First-principles data

SiC (No. 186), P_C at a 30° C-core Shockley partial on the (0001) basal plane, 4H polytype, Burgers vector 1/3⟨1-100⟩, line along ⟨11-20⟩, glide plane (0001), core structure: glide set, with its core atoms paired along the line, one defect per 12.3 Å of line by HSE06 on r²SCAN geometries (remark: the same calculation in r2SCAN missed its lab check in Si) → binding energy to the dislocation (positive if they attract, Fermi level 0.46 eV above the valence band) 1.29 eV, binding energy to the dislocation (positive if they attract, Fermi level 2.39 eV above the valence band) 1.77 eV
second intermediate in the aqueous cleavage of the Si-Si bond of SiF-Si at a corner of a ten-atom cage cut from silicon and capped with H, as on a (111) face (a cluster model of silicon) by HF2⁻ with NH4⁺, 3 further explicit waters, etchant at 1 mol/L, its parts already together, associative path; at this point: with the bond broken and a new group on the center by B3LYP-D4/C-PCM → Si-Si distance (bond to the leaving group) 3.775 Å
θ-TaN(0001), with a full layer of NH in the places of the next N, C atom (in C6H18HfN3; bonded to 3 H and N; one of 6 alike) of the adsorbed product of the step N-H* + Hf(NMe2)4 → N-Hf(NMe2)3* + HNMe2, θ = 1.12 nm⁻² by r²SCAN ΔSCF on r²SCAN+rVV10 geometries (remark: not checked against measurements; an idealized termination; the program warned about the relaxation's electronic state; the slab is probably too thin, so it may be 0.4 eV off; the product may have lower forms; the hole is probably overscreened in this small cell) → core-level C 1s binding-energy shift (relative to C bonded to 3 H and N in gaseous Hf(NMe2)4, a mean over 8 such atoms, after adding the adsorbate-free surface's work function) -2.44 eV, final-state (screening) part of the C 1s shift (relative to C bonded to 3 H and N in gaseous Hf(NMe2)4, a mean over 8 such atoms, after adding the adsorbate-free surface's work function) -1.39 eV
adlayer of IrCp on Ir(100), A = 1.86 nm² by rev-vdW-DF2 (remark: not checked against measurements; a forced packing, past saturation) → mean formation energy per adsorbate (5.4 per nm², against Ir(s), CH4(g) and H2(g)) 5.81 eV
wurtzite GaN (P63mc), In on Ga's site next to Mg on Ga's site, charge 0, spin 1/2, about C1 symmetry, nucleus: Ga with 4 N at 1.91 to 1.96 Å, 1.91 Å from the atom with the most spin, the 3rd highest in isotropic coupling's size of 3 such by PBEsol on HSE06 geometries (remark: may not be the lowest state of this charge; the cell is far too small for this state; not a gapped ground state in this method; sensitive to the k-mesh; the isotropic part lacks core polarization) → isotropic ⁶⁹Ga hyperfine coupling a -17.8 MHz, axial ⁶⁹Ga hyperfine coupling b (A∥ = a + 2b) -0.50 MHz
SiO₂ (amorphous, surface OH: 4.1 nm⁻²), band of the Si-O stretch of OH bonded to Si (mixed with the Si-O stretch of O bonded to Hf and Si; 2 modes per cell) at the reacting site after the step O-H* + O-Hf(C5H5)(NMe2)2* → (O)2Hf(C5H5)(NMe2)* + HNMe2 (earlier: HfCp(NMe2)3 binds at O-H and loses NMe2 as HNMe2), simulation cell of 1.5 nm² by r²SCAN+rVV10 (remark: one small patch, and a learned potential made the glass; the product may have lower forms) → mean length of the stretching bonds 1.608 Å, Cartesian force constant between the bond's two atoms (along the bond) 29.5 eV/Å², share of the named motion in the band 67 %
ordered In₀.₇₅Al₀.₂₅As (No. 215), Ir atom occupying an In lattice site, ordered alloy by hybrid DFT (HSE06) → zero phonon line (electron capture at charge +1) 0.56 eV, relaxation energy (electron capture at charge +1) 0.19 eV, mean phonon energy (electron capture at charge +1) 22 meV, lower bound on the Huang Rhys factor (electron capture at charge +1) 8.7, classical barrier to nonradiative capture (electron capture at charge +1) 0.17 eV, emission peak if radiative (electron capture at charge +1) 0.36 eV
WC (P-6m2), Cl trapped at a vacancy of C, Cl next to 6 W and 8 C by DFT (r2SCAN) (remark: not checked against measurements; the small cell strains the interstitial, raising its energy) → binding energy of interstitial Cl to the vacancy (positive if they attract, without zero-point energy) 7.85 eV, binding energy of interstitial Cl to the vacancy (positive if they attract, with zero-point energy) 7.84 eV
β-Si₃N₄(101̄0) functionalized with NH₂ at 4.5/nm² and NH at 4.5/nm², gain peak (mostly the twist of NH2 bonded to Hf and Si) in the infrared difference spectrum (after less before, reacting groups only, field normal to the surface, 20 cm-1 line width) of the step N-H* + HfCl4 → N-HfCl3* + HCl, simulation cell of 1.3 nm² by r²SCAN+rVV10 (remark: such values missed their lab check in r2SCAN+rVV10; the product may have lower forms) → harmonic wavenumber 1096 cm-1
Cu2Al3 (P-3m1), antisite disorder, long-range order parameter 0.00, where 1 is ordered and 0 random by DFT-PBEsol (remark: the lattice partly rebuilt itself on relaxing; a cell changed shape, which a film might not allow; not fully relaxed) → shortest distance from Cu to the nearest Cu 2.36 Å, shortest distance from Cu to the nearest Al 2.34 Å, shortest distance from Al to the nearest Al 2.51 Å
bond-breaking step HCOOH* → HCOO* + H* on chlorine-precovered rhodium (211), 5.6 Cl nm⁻², A = 1.07 nm² by harmonic transition-state theory on RPBE//rev-vdW-DF2 (remark: the reactant is unbound in this method, so this means little) → log10 of the forward rate constant in s⁻¹ (200 °C) 5.9, log10 of the forward rate constant in s⁻¹ (300 °C) 7.2, log10 of the forward rate constant in s⁻¹ (400 °C) 8.0
wurtzite AlN (P63mc), Be on Al's site next to Mg on Al's site, charge -1, spin 1/2, about Cs symmetry, nucleus: N with 1 Be at 1.83 Å, 2 Al at 1.90 Å and 1 Mg at 2.20 Å, with the most spin by PBEsol on HSE06 geometries → isotropic ¹⁴N hyperfine coupling a 13.1 MHz, axial ¹⁴N hyperfine coupling b (A∥ = a + 2b) 22.9 MHz, quadrupole coupling eQVzz/h of ¹⁴N 3.81 MHz, net spin on the atom (in its Voronoi cell) 0.494 electrons
MgCp2 adsorbed on bare TiN(100), coverage 0.86 per nm², intact by r²SCAN+rVV10 (remark: partly dissociated, with a bond stretched by over 18%) → deformation energy of the surface 0.31 eV, deformation energy of the adsorbate 2.02 eV, interaction energy of the deformed adsorbate and surface -3.37 eV, nonlocal dispersion term of the adsorption energy -0.79 eV
a free-standing (001) film of 6 cation layers cut from polar orthorhombic (Pca21) HfO2, polar axis c, 1×2 cell, with 2 × (OH⁻ added on the positive face and H⁺ added on the negative face), doped with 1 Y for Hf and 1 interstitial H per 52 Å² cell, dopants in the outermost cation layer at the polarization's negative face by r²SCAN+rVV10 (remark: not checked against measurements) → mean change on doping in the bond vectors of cation layer 1 (counted from the polarization's positive face) 0.00 Å, mean change on doping in the bond vectors of cation layer 2 (counted from the polarization's positive face) 0.00 Å, mean change on doping in the bond vectors of cation layer 3 (counted from the polarization's positive face) 0.02 Å, mean change on doping in the bond vectors of cation layer 4 (counted from the polarization's positive face) 0.04 Å, mean change on doping in the bond vectors of cation layer 5 (counted from the polarization's positive face) 0.16 Å, mean change on doping in the bond vectors of cation layer 6 (counted from the polarization's positive face) 0.25 Å
6-atom Nb cluster on a free-standing MoS₂ monolayer with 1/16 of the top-layer S atoms removed, most favorable adsorption geometry found, cluster unreacted with the surface by HSE06+D3(BJ)//r²SCAN+rVV10 (remark: the same calculation in r2SCAN+rVV10 missed its lab check; each separated part has a vacancy of its own; rests on an intact structure that is metastable against reacting with the surface) → binding energy per atom against isolated adatoms (positive if bound) -0.88 eV, energy to split into adsorbed clusters of 4 and 2 atoms -0.39 eV
non-crystalline In–Ga–Zn oxide with [In]:[Ga]:[Zn] = 1:4:1, O atom (bonded to 3 Ga at 1.81 to 2.12 Å), pristine structure from quench run 6 by DFT (r2SCAN) (remark: such values missed their lab check; a learned potential made the glass) → quadrupole coupling C_Q of ¹⁷O 5.05 MHz, field-gradient asymmetry η 0.71
Si₃H₈* ⟶ SiH₃SiH₂SiH₂* + H* on a 5.1 nm⁻² F-precovered, Si-terminated IrSi(011) surface (b < a < c), A = 1.57 nm² by rev-vdW-DF2 (remark: this method missed its lab check on clean surfaces' barriers) → reverse activation barrier from the separately adsorbed products 1.58 eV
InP (F-43m) at a substitutional Ca doping level of 3.1×10²⁰ cm⁻³ (In-site dopant fraction x = 1.56%), without spin-orbit coupling, r2SCAN+rVV10 cell size and shape kept as before doping, periodically spaced neutral dopants by TASK on r²SCAN geometries (remark: not checked against measurements) → Fermi level below the valence band edge (undoped host with as many holes in jellium) 0.116 eV
amorphous In-Ga-Zn oxide (In:Ga:Zn = 10:1:1), O atom (neighbours In at 2.05 Å (which has 3 O), In at 2.08 Å (5 O), In at 2.12 Å (5 O); 2.66 Å from the defect) at an O vacancy holding one H (charge 0; as H on metal; the missing O was bonded to 3 In and 1 Ga; nearest metals Ga at 1.8 Å, In at 2.3 Å, In at 2.5 Å, In at 2.8 Å and In at 3.5 Å) by HSE06 on r²SCAN geometries (remark: a learned potential made the glass; it may ionize in a larger cell; this form is never the stable one in HSE06) → net s spin on the atom (in its PAW sphere) 0.008 electrons, net p spin on the atom (in its PAW sphere) 0.071 electrons
near-interface H interstitial in the o-Hf₀.₅Zr₀.₅O₂(100)/a-Al₂O₃ stack, 0.2 Å into the orthorhombic Hf0.5Zr0.5O2 from interface 2, bonded to 1 O at charge +1, bonded to 1 Al at charge -1, Fermi level at the VBM of orthorhombic Hf0.5Zr0.5O2, against H2 molecules by DFT (r2SCAN) (remark: one site in one model; the H stays a proton, with its electrons on the stack's own atoms; not checked against measurements) → formation energy (charge 0) 2.09 eV
Y interstitial in hydrogenated amorphous silicon (a-Si:H, 10 at.% H), charge state +2, E_F at midgap, averaged over the lowest-energy site of each cell by HSE06 on r²SCAN geometries (remark: not checked against measurements; a learned potential made the glass; charge or spin leaves the guest in some cells; the glass settled further in some cells) → solution energy (against a free Y atom) -4.86 eV
AlTi₂C (No. 194), vacancy-mediated migration of Hf, on the Al sublattice, in a pair with one Al vacancy by DFT (r2SCAN) (remark: not checked against measurements; an upper bound; activation energies built on it missed their lab check) → migration barrier (within the (001) plane) 1.04 eV, top of the highest hop in which the guest moves (above the lowest guest-vacancy pair) 0.81 eV
MgZnO₂:Ce (space group Pmc2₁) with Ce substituting 12.5% of Mg, [Ce_Mg] = 2.6×10²¹ cm⁻³, ordered alloy, neutral dopants in a periodic supercell, undoped r2SCAN lattice parameters, without SOC by LAK on r²SCAN geometries (remark: not checked against measurements) → spectral weight kept by the unfolded band (at the Fermi surface) 73 %, share of the band on Ce (at the Fermi surface) 25 %, share of the band on the replaced atom before doping (at the Fermi surface) 1.1 %
a-GaZnO (Ga:Zn = 1:2), Zn atom (bonded to 4 O; 2.29 Å from the defect) at interstitial H (charge -1; as H on metal; nearest metals Zn at 1.6 Å, Zn at 1.7 Å, Zn at 2.3 Å, Zn at 2.5 Å and Ga at 2.9 Å) by LAK on r²SCAN geometries (remark: such values missed their lab check; a learned potential made the glass; usually not the lowest form at this charge) → quadrupole coupling C_Q of ⁶⁷Zn 11.2 MHz
a-InGaO (In:Ga = 1:1), O atom (bonded to 2 In and 1 Ga; 2.54 Å from the defect) at an O vacancy with one H 3.2 Å away (charge -1; as H on metal; the missing O was bonded to 1 In and 2 Ga; the metals nearest to the vacant site are In at 1.7 Å, Ga at 1.7 Å, Ga at 2.2 Å, Ga at 2.6 Å and Ga at 3.5 Å) by DFT (r2SCAN) (remark: such values missed their lab check; a learned potential made the glass; metals trap two of the electrons, and in HSE06 such forms are almost never as stable as charge +1; includes a lasting rearrangement of the glass) → quadrupole coupling C_Q of ¹⁷O 6.08 MHz, field-gradient asymmetry η 0.41
TaB₂ (No. 191), interstitial F atom, HF and H₂ partial pressures of 1 bar each, compound formation neglected by PBEsol on rescaled r²SCAN geometries (remark: not checked against measurements; the real crystal is probably full of vacancies, unlike this ideal one) → log10 of the solubility in F atoms per host atom (100 °C) -89.6, log10 of the solubility in F atoms per host atom (400 °C) -51.9, log10 of the solubility in F atoms per host atom (800 °C) -34.3
Ni(CO)* → Ni* + CO* on the Al-terminated (100) surface of NiAl by rev-vdW-DF2 (remark: this method puts whole depositions too far uphill) → reaction energy (each species adsorbed separately) 0.23 eV
gallium at the (101̄2)[12̄10] symmetric tilt grain boundary in hcp ruthenium, Ru substitutional site, 3.4 Å off the boundary plane, 1 solute/0.69 nm² by DFT (r2SCAN) (remark: this method missed its lab check) → segregation energy from a substitutional site in bulk Ru (negative if bound) -0.16 eV
amorphous Ga-Zn oxide (Ga:Zn = 2:1), Ga atom (bonded to 5 O; to 4 O without the defect; 3.88 Å from the defect) at interstitial H (charge -1; as a hydroxyl; nearest metals Ga at 2.5 Å, Zn at 2.5 Å, Zn at 2.5 Å, Zn at 2.6 Å and Ga at 2.7 Å) by LAK on r²SCAN geometries (remark: such values missed their lab check; a learned potential made the glass; metals trap two of the electrons; includes a lasting rearrangement of the glass) → quadrupole coupling C_Q of ⁷¹Ga 20.1 MHz
GaAlAs₂ in the P-4m2 structure with 3.12% substitution of Ga by Zn (3.4×10²⁰ cm⁻³), ordered alloy, neutral dopants in a periodic supercell, undoped r2SCAN lattice parameters, without SOC by DFT (r2SCAN) (remark: the same calculation in HSE06 missed its lab check) → optical effective mass along c (undoped host with as many holes in rigid bands) 0.465 m_e, optical effective mass perpendicular to c (undoped host with as many holes in rigid bands) 0.469 m_e
non-crystalline In–Ga–Zn oxide with [In]:[Ga]:[Zn] = 5:1:6, O atom (bonded to 4 Zn at 1.90 to 2.05 Å), pristine structure from quench run 6 by DFT (r2SCAN) (remark: such values missed their lab check; a learned potential made the glass; the sign means little, as η is near 1) → quadrupole coupling C_Q of ¹⁷O 3.02 MHz, field-gradient asymmetry η 0.94
wurtzite-phase Al₀.₈₆Sc₀.₁₄N (0001) layer between two grounded Nb-terminated NbN (111) contacts, 8-cation-plane alloy slab with ordered zigzag chains of the minor cation, NbN in the NaCl structure epitaxially strained to the slab, atomically abrupt contacts, no domain walls by LDA on r²SCAN+rVV10 geometries (remark: the same calculation in r2SCAN+rVV10 missed its lab check; includes any change in the interface's bonding) → change in the electron barrier on polarization switching (pointing away from the electrode minus toward it) -0.89 eV